Calculated properties

Compound & Symmetry & System & Method & E$_{vac}$ − E$_{CBM}$ [eV] \\
\hline
MgCdZn3Te5 & Imm2 & (100) surface, 4.4 Å film & HSE06 & 2.91 \\
tetragonal Ag$_2$HgGeSe$_4$(1 0 0) surface & I$\bar{4}$2m, #121 & film thickness 8.8 Å & PBEsol & 5.06 \\
tetragonal MgZn$_2$Te$_3$(1 0 0) surface & I$\bar{4}$m2, #119 & film thickness 4.4 Å & r²SCAN & 3.03 \\
trigonal InAl$_3$As$_4$(11$\bar{2}$0) surface & P3m1, #156 & film thickness 8.2 Å & N12-SX & 3.35 \\